Calculated properties

## (001) Dy2 Hf1 S5 surface [Pnma]
r²SCAN results
surface energy: 0.54 J/m²

## KInTe2 [I4/mcm]
r2SCAN+rVV10 results
electron mass in the lightest direction: 0.26 mₑ
electron mass in the heaviest direction: 0.33 mₑ
density-of-states mass of the electrons: 0.30 mₑ
electrons' distance to the next band at their edge: 2.27 eV
electrons' least distance to the next band, among the states near their edge: 1.93 eV
distance from the electrons' edge to the other spin's: 0.00 eV

## (011) Fe1 Ge2 Mn3 surface [Ibam]
r²SCAN results
surface energy: 1.21 J/m²

## Ho3SnN [Pm-3m]
GGA-PBEsol results
bulk modulus: 102 GPa

## B1 Cu1 O4 Zn2 [I-42m]
HSE results
volume: 9.9 Å³ per atom

## Ba1 S2 Sn1 [P2_1/c]
G0W0 with the Wannier-Mott model (from r2SCAN) results
remark: estimated for the indirect exciton, with the direct one at 2.80 eV, and with the binding by the Wannier-Mott model
theoretical optical gap by G0W0 and the Bethe-Salpeter equation: 2.65 eV
expt.: band gap 2.4 eV (monoclinic)

## Cu1 Ga1 Te4 Zn2 [I-42m]
r²SCAN results
lattice thermal conductivity along a at 300 K by the Boltzmann equation in r2SCAN: 12.21 W/(m K)
lattice thermal conductivity along b at 300 K by the Boltzmann equation in r2SCAN: 12.21 W/(m K)
lattice thermal conductivity along c at 300 K by the Boltzmann equation in r2SCAN: 12.10 W/(m K)
free path beyond which half of the heat is carried at 300 K by the Boltzmann equation in r2SCAN: 182.4 nm
mean lattice thermal conductivity with one isotope of each element at 300 K by the Boltzmann equation in r2SCAN: 12.47 W/(m K)
share of the heat-carrying phonons' scattering that is by four-phonon collisions at 300 K by the Boltzmann equation in r2SCAN: 15.0 %

## ordered CdSe0.8S0.2 [P3m1]
r2SCAN+rVV10 results
lattice thermal conductivity along a at 300 K by the Boltzmann equation in r2SCAN: 4.78 W/(m K)
lattice thermal conductivity along b at 300 K by the Boltzmann equation in r2SCAN: 4.78 W/(m K)
lattice thermal conductivity along c at 300 K by the Boltzmann equation in r2SCAN: 3.84 W/(m K)
free path beyond which half of the heat is carried at 300 K by the Boltzmann equation in r2SCAN: 94.0 nm
mean lattice thermal conductivity with one isotope of each element at 300 K by the Boltzmann equation in r2SCAN: 4.56 W/(m K)
share of the heat-carrying phonons' scattering that is by four-phonon collisions in r2SCAN with dispersion forces at 300 K: 40.7 %

## Au3 Mn1 Pd4 [I4/mmm]
r²SCAN results
shear modulus: 45 GPa
Young's modulus: 124 GPa

## La2ZnO4 [Cmce]
r²SCAN results
shear modulus: 63 GPa
Young's modulus: 163 GPa

## (100) Cr2 Nb4 Si5 surface [Ibam]
r²SCAN results
surface energy: 2.14 J/m²

## (3-2-12) Cr1 F6 In3 surface [R-3]
r²SCAN results
surface energy: 0.19 J/m²

## Ag2 Hg1 S4 Si1 [I-42m]
HSE results
formation energy: -0.43 eV per atom

## wurtzite GaP [P63mc]
r²SCAN results
lattice thermal conductivity in its best direction at 300 K by the Boltzmann equation in r2SCAN: 110.96 W/(m K)

## HgCd2Se2S [Cmc21], (010) surface
r2SCAN+rVV10 results
surface energy: 0.39 J/m²

## BaLaGa3O7 [Cmm2]
r²SCAN results
net magnetic moment: 0.00 μB per atom